Formula	System	Theory	Remark	Substitution energy (Pd taken from solid Pd, Ti returned to solid Ti) [eV]
substitutional Pd on the Ti site 4.5 Å below the Si-terminated C49-TiSi2(021) surface	cell axes ordered a < c < b	r²SCAN+rVV10 on rescaled rev-vdW-DF2 geometries	the same calculation in rev-vdW-DF2 missed its lab check on pure metals; the real surface would probably be partly covered by its own adatoms	2.67